β-Si3N4(0001) with 6.0 OH and 6.0 NH per nm², carrying the product of O-H* + Ru(cymene)(chd) → O-Ru(cymene)(chd·H)*, reaction Ru(cymene)(chd·H)* + H2 → Ru(chd·H)(H2)* + cymene, surface cell area 1.50 nm²
functional: rev-vdW-DF2//r²SCAN+rVV10
remark: not checked against measurements; a lower path may exist; from a constrained structure, not a true saddle; the slab has a lower form
activation barrier (from the adsorbed state): 1.63 eV
transition-state energy (relative to the separated reactants): 1.54 eV

amorphous SiO2 surface bearing 4.1 OH groups per nm², dicarbonyl(cyclopentadienyl)cobalt adsorbed on a full inhibitor layer of acetic acid (bound by AcOH + OH* → C2H3O2* + H2O; 3.4 per nm²), surface cell area 1.45 nm²
functional: transition-state theory on HSE06-D3(BJ)//r²SCAN+rVV10
remark: not checked against measurements; one patch of a glass that a learned potential made; the slab has a lower form; with estimated vibrations
Arrhenius activation energy of molecular desorption (250 °C): 0.55 eV
log10 of the rate constant of molecular desorption in s⁻¹ (150 °C): 10.6
log10 of the rate constant of molecular desorption in s⁻¹ (250 °C): 11.9
log10 of the rate constant of molecular desorption in s⁻¹ (350 °C): 12.7

clean TiN(100) surface, (ethylcyclopentadienyl)(pyrrolyl)ruthenium adsorbed on a full inhibitor layer of acetylacetone (enol) (bound by Hacac → C5H7O2* + ½ H2; 3.4 per nm²), surface cell area 1.78 nm²
functional: transition-state theory on optB88-vdW//r²SCAN+rVV10
remark: not checked against measurements; its electronic state is in doubt; with estimated vibrations
log10 of the rate constant of molecular desorption in s⁻¹ (150 °C): 10.6
log10 of the rate constant of molecular desorption in s⁻¹ (250 °C): 12.0
log10 of the rate constant of molecular desorption in s⁻¹ (350 °C): 13.0

bare W(110), reaction Mo(NMe2)4 → C8H23MoN4* + H* (by C-H scission; Mo(NMe2)4 = tetrakis(dimethylamido)molybdenum) at a full inhibitor layer of butanethiol (bound by BuSH → C4H9S* + ½ H2; 6.1 per nm²), less one molecule per cell,, 1.48 nm² cell
functional: r²SCAN+rVV10
remark: not checked against measurements; from a constrained structure, not a true saddle; the reference layer relaxed to a lower form
transition-state energy (relative to the separated reactants): 3.49 eV
activation barrier (from the adsorbed state): 4.06 eV
shift of the transition-state energy by the inhibitor (inhibited less uninhibited surface, each at its best site): 7.88 eV

amorphous HfO2 surface bearing 6.7 OH groups per nm², (cyclopentadienyl)tris(dimethylamido)hafnium adsorbed on a full inhibitor layer of 1-hexyne (bound by BuCCH + OH* → C6H9* + H2O; 5.0 per nm²), less one molecule per cell,, at a gas pressure of 10 Pa, in a 1.19 nm² simulation cell
functional: transition-state theory on ωB97M-V//r²SCAN+rVV10
remark: not checked against measurements; one patch of a glass that a learned potential made; with estimated vibrations
log10 of the equilibrium fractional coverage by the intact molecule, ignoring reactions (250 °C): -5.8

bare Cu(111) surface, tricarbonyl(trimethylenemethane)ruthenium adsorbed on a full inhibitor layer of diethyl sulfide (bound by Et2S → C4H9S* + ½ H2; 2.7 per nm²), less one molecule per cell,, at a gas pressure of 10 Pa, in a 1.48 nm² simulation cell
functional: transition-state theory on optB88-vdW//r²SCAN+rVV10
remark: not checked against measurements; the inhibitors move aside, over an unknown barrier; with estimated vibrations
log10 of the equilibrium fractional coverage by the intact molecule, ignoring reactions (250 °C): -11.3

bare Mo(110) surface, reaction C3H10NSi* → CH3* + C2H7NSi* at a full inhibitor layer of hexamethyldisilazane (bound by SiMe3(NHSiMe3) → SiC3H10N* + SiC3H9*; 1.3 per nm²), surface cell area 1.54 nm²
functional: RPBE//r²SCAN+rVV10
remark: r2SCAN+rVV10 missed its lab check on layers' densities and losses
activation barrier: 1.32 eV

amorphous Al2O3 with 7.2 OH per nm², reaction O-H* + AlMe2(OiPr) → O-AlMe2* + iPrOH (AlMe2(OiPr) = isopropoxodimethylaluminium) at a full inhibitor layer of (dimethylamino)trimethylsilane (bound by SiMe3(NMe2) + H* → SiC3H9* + C2H7N; 2.7 per nm²), 1.11 nm² cell
functional: ωB97M-V//r²SCAN+rVV10
remark: not checked against measurements; one patch of a glass that a learned potential made; the slab has a lower form; the top may be a constrained point on the way into the layer
transition-state energy (relative to the separated reactants): -0.34 eV
activation barrier (from the adsorbed state): 1.10 eV
shift of the transition-state energy by the inhibitor (inhibited less uninhibited surface, each at its best site): 1.99 eV

(2×2) oxygen-covered Ru(0001) surface (¼ ML in threefold hcp sites), reaction Hf(OtBu)4 → C16H35HfO4* + H* (by C-H scission, on the surface's metal atoms; Hf(OtBu)4 = tetrakis(tert-butoxo)hafnium), surface cell area 1.76 nm²
functional: RPBE//r²SCAN+rVV10
remark: not checked against measurements; other bonds change too
reaction energy (from the separated reactants to the adsorbed products, with the surface annealed): 3.12 eV

pristine cubic TaN(100), distorted, full inhibitor layer of (dimethylamino)trimethylsilane (bound by SiMe3(NMe2) → SiC5H14N* + ½ H2), A = 1.54 nm², θ = 1.9 molecules nm⁻²
functional: r²SCAN+rVV10
remark: this method missed its lab check on layers' densities and losses; its electronic state is in doubt
mean reaction energy per molecule: -1.81 eV